| compound | symmetry | theory | elastic modulus C33 [GPa] | elastic modulus C44 [GPa] | Poisson's ratio νH in the Hill approximation | vL (polycrystal) [km s⁻¹] | vt (polycrystal) [km s⁻¹] | Debye temperature (elastic) [K] |
|---|---|---|---|---|---|---|---|---|
| rhombohedral MgLuAlO₄ | R3m | PBEsol | 258.5 | 81.94 | 0.303 | 6.581 | 3.500 | 516.4 |